Compound & Symmetry & Method & Volume [Å³ per atom] \\
\hline
Ca5 Mg6 & C2/m & r²SCAN & 31 \\